DFT results

rev-vdW-DF2 predicts that Ta3Te2 [I4/mmm] has a volume of 22.4 Å³/atom.